r2SCAN+rVV10 gives the etch step (*O)2SiF2 + HCl(g) → (*O)SiClF2 + *OH (HCl breaking the Si-O back bond; once the site has reacted with 1 HF) on α-cristobalite SiO2(101) surface with 4.9 NH2 groups per nm² (in-plane cell area of 1.63 nm²) (remark: this method missed its lab check on barriers; a proton is already shared or passed in the adsorbed state; the surface is metastable, as it has a lower form) an Ea (from the adsorbed state) of 1.62 eV and a ΔE‡_overall (maximum of Ej − Ei with state j after state i) of 1.62 eV.

PBEsol on HSE06 geometries gives Sr on Hf's site next to Ta on Hf's site in monoclinic HfO2 [P21/c] (charge -2, spin 1/2, about C1 symmetry, nucleus: O with 3 Hf at 2.06 to 2.33 Å and 1 Ta at 2.29 Å, 2.29 Å from the atom with the most spin) an isotropic ¹⁷O hyperfine constant A_iso of 0.53 MHz, an anisotropic ¹⁷O hyperfine coupling constant b (A∥ = a + 2b) of -3.45 MHz and a net unpaired spin inside the atomic Voronoi polyhedron of 0.040 electrons.

r2SCAN+rVV10//rev-vdW-DF2 predicts that the reaction RuO(cymene)* → Ru(cymene)* + O* on Ru(10-15) precovered with 8.9 O per nm² (1.69 nm² cell, cymene: p-cymene) (remark: the same calculation in rev-vdW-DF2 missed its lab check on clean surfaces' barriers; the layer rearranges into a higher form than its reference, and a lower one may exist; the layer has a lower arrangement that the search missed; the search may have missed a lower arrangement of the layer) has an activation energy from the adsorbed reactant of 0.47 eV.

ωB97M-V/C-PCM//B3LYP-D4 predicts that the aqueous cleavage of the Si-O bond of Si(SiH3)3-OH (a cluster model of silicon) by acid hydrolysis with H3O⁺ (with 3 extra explicit water molecules and 1 M etchant, via an associative route) (remark: this method missed its lab check; no saddle was found, so a constrained structure stands in for it; in ωB97M-V/SMD it lies below a neighboring minimum, so is no barrier from that side; probably too high, as the hydronium must stay beside the bond) has a ΔG of TS1 for Si-O bond formation at 25 °C with respect to the separate reactants of 66.8 kJ mol⁻¹.

PBEsol on HSE06 geometries predicts that the complex formed by a H interstitial defect and a vanadium atom occupying a Si lattice site in 4H-silicon carbide [P63mc, no. 186] (4H polytype, charge -2, spin 1, on the quasi-cubic site of Si, about Cs symmetry, nucleus: Si with 4 C at 1.83 to 1.93 Å and 1 H at 1.87 Å, 2.94 Å from the atom with the most spin, mean of 2 alike) (remark: the isotropic part lacks core polarization) has a ²⁹Si a_iso of -26.7 MHz and a silicon-29 dipolar hyperfine coupling constant (A∥ − A_iso)/2 of -0.85 MHz.

hybrid DFT (HSE06) gives the (Sn_Si–Pt_Si) defect complex in diamond cubic silicon (lowest-energy configuration for each charge state) a trace of the relaxation volume tensor for q = +1, EF at the VBM of 10.3 Å³, a V_rel (q = +1, EF = CBM) of 7.5 Å³, a (dE_f/dε_∥)_min over orientations, (001) biaxial strain, tension positive, q = +1, EF = E_VBM of -122 meV/%, an upper bound over defect orientations of the formation energy change per unit tensile biaxial strain in the (001) plane, charge +1, Fermi level at VBM of -58 meV/%, a strain sensitivity of the defect formation energy under [110] uniaxial tensile stress, signed minimum over orientations (q = +1, Fermi level at VBM) of -108 meV/% and a strain coefficient of the formation energy (tension positive) for uniaxial loading along [110] with free lateral relaxation, most positive over orientations, charge +1, Fermi level at EV of -6 meV/%.

r2SCAN ΔSCF on r2SCAN+rVV10 geometries gives a C atom (in CH3In; bonded to 3 H and In) of the adsorbed product of the step O-H* + O-InMe2* → (O)2InMe* + CH4 (earlier: InMe3 binds at O-H and loses Me as CH4) on hydroxylated wurtzite ZnO(0001) with a bridging OH density of 5.6 × 10¹⁴ cm⁻² (0.92 nm⁻² coverage) (remark: its lab check passed, but had no case like this; the slab has an unscreened polarization field; the slab's own field lowers the top's lines by roughly 0.2 eV against the substrate's; the product may have lower forms) a BE(C 1s) relative to E_vac of the surface prior to adsorption (single-line experimental calibration) of 287.68 eV.

r2SCAN-D4//ωB97X-D3(BJ) predicts that the gas-phase abstraction Al(CH3CH(CH3)O)(CH3)2 + CF3 → Al(CH3CH(CH2)O)(CH3)2 + CHF3 (remark: the same calculation in ωB97M-V missed its lab check on activation energies) has a H(TS) − H(separated reactants) at 298 K on the doublet (S = 1/2) surface of 8.8 kJ mol⁻¹.